We ran N12 on a (11-20)-oriented CoMg2Sn surface in P6_3/mmc (t_film = 8.8 Å) and found that its work function is 3.88 eV.